DFT results

- hydroxylated α-cristobalite SiO2(101) (single silanols, 4.9 OH/nm²), band of the Si-O stretch of O bonded to B and Si (mixed with the B-Cl stretch of Cl bonded to B; one mode per cell) at the reacting site after the step O-SiMe3* + BCl3 → O-BCl2* + SiMe3Cl (earlier: SiMe3(NMe2) binds at O-H and loses NMe2 as HNMe2), 1.6 nm² surface cell: rev-vdW-DF2 (remark: not checked against measurements; the product may have lower forms) IR intensity per cell from the dynamic dipole normal to the surface 0.1 km/mol